Formula & System & Theory & Remark & Log10 of the rate of crossing the barrier in s⁻¹ (from the gas at 1 Torr, per free site, 300 °C) & Log10 of the rate of crossing the barrier in s⁻¹ (from the gas at 1 Torr, per free site, 400 °C) & Log10 of the rate of crossing the barrier in s⁻¹ (from the gas at 1 Torr, per free site, 500 °C) \\
\hline
H-terminated Ge(001)-(2×1) & reaction Si2H6(g) + H* → Si2H5* + H2(g) (exchange with a surface group; the molecule's Si atom gives one of its own H atoms to the leaving group, and takes the surface's) at a surface Sn atom next to Ge, cell cross-section 2.56 nm² parallel to the surface & transition-state theory on RPBE//r²SCAN+rVV10 & not checked against measurements & -16.6 & -13.5 & -11.3 \\